PET-OMat-S (machine-learned potential) predicts that NaNi4Sb12 (Im-3) has a longitudinal acoustic velocity (polycrystalline average) of 4.001 km/s, a polycrystalline transverse sound velocity of 2.036 km/s and an elastic Debye temperature θD of 237.0 K.
LDA predicts that monoclinic GeO4Si (C2) (uniaxial strain ∥ [001]: -1.5%) (remark: doubtful) has a hole effective mass mh* harmonically averaged over directions of 4.297 m₀.
PBE gives trigonal Pt2Ru3 (P-3m1) a density of states within about 0.2 eV of the Fermi energy of 1.405 states/eV per atom.
PBE predicts that Heusler AlTiZr2 (remark: not the ground state) has a net magnetization of 0.48 μB per atom.
PBEsol gives SnSi3 (R3m) a calculated bandgap energy of 0.00 eV.
r2SCAN predicts that Sr2PbSnO6 (Fm-3m) (remark: doubtful) has a hole effective mass mh* harmonically averaged over directions of 1.089 m₀.
PBE gives orthorhombic CrP2V (Imm2) a density of states within about 0.2 eV of the Fermi energy of 0.623 states/eV per atom and a mean Fermi velocity ⟨vF⟩ of 2.804 10⁵ m/s.
PET-MAD-S 1.6 (machine-learned potential) gives trigonal N6Nb3Ta2V (P3m1) (uniaxial strain ∥ [1-100]: +3%) a total energy per atom referenced to zero strain of 14.22 meV per atom and an axial stress under uniaxial loading (tensile positive) of 14.17 GPa.
PET-OMAD-S (machine-learned potential) predicts that hexagonal Ge3Si (P-6m2) (uniaxial strain ∥ [0001]: -1.5%) has a wavenumber of the lowest-lying optical phonon at the Brillouin zone centre (negative if imaginary) of 49.78 cm^-1.
LDA predicts that B2 BrK (at p = 2 GPa) has an average high-frequency dielectric constant of 3.245, a polarization-averaged long-wavelength refractive index of 1.802 and a birefringence (ne − no) of 0.000. Experimentally, BrK (cubic, Fm-3m) at ambient pressure has a refractive index of 1.559 (at 589 nm, 298 K). Experimentally, BrK (phase not stated) at ambient pressure has an electronic permittivity of 2.34 (4 K).
PBEsol gives hexagonal GeNi4Si (P-6m2) (at p = 2.5 GPa) a volume of 10.9 Å^3/atom.
MACE-MPA-0 (machine-learned potential) predicts that orthorhombic N3Nb2Ta (Amm2) (uniaxial strain ∥ [100]: +1%) has a volume of 10.9 Å^3/atom.